DFT results

clean Mo(110), surface Mo atom (bonded to H and 10 Mo, and to Si of the adsorbate; level with the adsorbate-free surface's top heavy atom; one of 2 alike) beside intact adsorbed SiH2(NHtBu)2, coverage = 0.65/nm2 by r²SCAN+rVV10 (remark: at best metastable, as a reacted form is lower) -> bond distance R(Mo–H) 1.83 Å, shortest Mo–Mo bond length 2.65 Å, maximum bond distance r_max(Mo–Mo) 3.21 Å, Mo–Si bond length to the adsorbate 2.49 Å